With r2SCAN+rVV10, we obtain for C14H14CuN2O6 in P-1 an effective mass of holes in the a direction of 1.4 m₀. With r2SCAN+U, we obtain for Co1 O8 P2 Sr1 in P-1 a hole mass 10° off the bc-plane normal of 4.2 m₀, a hole effective mass mh* at 20° from the b* axis of 12 m₀ and a mh* (17° from c) of 20 m₀. With r²SCAN, we obtain for Al1 Cr1 Gd3 S7 in P1 a hole effective mass at 18° from the a axis of 1.9 m₀, a mh* (9° from c) of 4.8 m₀ and a hole effective mass mh* at 17° from the b* axis of 6.3 m₀. With r2SCAN+U, we obtain for Al3 La4 Ni1 O12 in I4/mmm a mh (∥ ab) of 1.5 m₀. With r2SCAN+rVV10, we obtain for TaOI2Cl in C2/m a mh* along b of 0.40 m₀, a hole effective mass at 14° from the a axis of 2.8 m₀ and an effective mass of holes at 14° to the ab-plane normal of 7.9 m₀. Calculations on Au1 Cs1 Np1 S3 in Cmcm with r2SCAN+rVV10 yield an effective mass of holes in the a direction of 1.2 m₀, a c-axis hole mass mh,c of 1.7 m₀ and a mh* along b of 17 m₀. Calculations on F6 Fe3 O6 Sb4 in R3m with r2SCAN+U yield a mh (∥ ab) of 21 m₀ and a c-axis hole mass mh,c of 29 m₀. Calculations on Ag1 La1 O1 S1 in P4bm with r²SCAN yield a mh (∥ ab) of 0.74 m₀ and a c-axis hole mass mh,c of 1.5 m₀. Calculations on Cs2 P2 Se6 Sn1 in P2_1/c with r2SCAN+rVV10 yield an effective mass of holes at 3° to the ab-plane normal of 2.9 m₀, a mh* along b of 6.3 m₀ and a hole effective mass at 3° from the a axis of 15 m₀. With r²SCAN, we obtain for Li2Ag2TiS4 in I-42m a mh (∥ ab) of 0.62 m₀. With r2SCAN+rVV10, we obtain for As1 Br2 I1 Zn3 in Pm a mh* along b of 0.16 m₀, a mh* (2° from c) of 1.7 m₀ and a hole mass 2° off the bc-plane normal of 2.9 m₀. Calculations on Ac3Mg2TaO9 in P-3m1 with r²SCAN yield a mh (∥ ab) of 1.6 m₀ and a c-axis hole mass mh,c of 11 m₀. With r2SCAN+rVV10, we obtain for Br2 H3 K5 in C2/m a mh* along b of 4.5 m₀, an effective mass of holes in the a direction of 6.7 m₀ and a mh* (⊥ ab plane) of 20 m₀. Calculations on ordered Cs1.5Na0.5OsO4 in P-3m1 with r²SCAN yield a mh (∥ ab) of 16 m₀ and a c-axis hole mass mh,c of 21 m₀. Calculations on Bi1 F1 O2 Sr1 in P2_1/m with r²SCAN yield a hole effective mass at 2° from the a axis of 0.88 m₀, a mh* along b of 1.3 m₀ and an effective mass of holes at 2° to the ab-plane normal of 5.5 m₀. Calculations on Cs1 P2 Sc1 Se7 in C2 with r2SCAN+rVV10 yield a hole mass 22° off [10−1] of 1.6 m₀, a mh* along b of 2.9 m₀ and a hole mass 6° off [101] of 3.4 m₀.